{"formula": "Zr7P4O8", "sg": "P-1", "xc": "SevenNet-l3i5 (machine-learned potential)", "ΔE_f [eV/atom]": -2.30}